crystal	case	functional	remark	¹¹⁵In quadrupole coupling C_Q (eQV_zz/h) [MHz]
low-density non-crystalline InGaZnO₄ (mass density 4.75 g/cm³)	In atom (bonded to 5 O at 2.04 to 2.38 Å), defect-free, melt-quenched sample 2	HSE06 on r2SCAN geometries	such values missed their lab check, which had only other elements; a learned potential made the glass	-199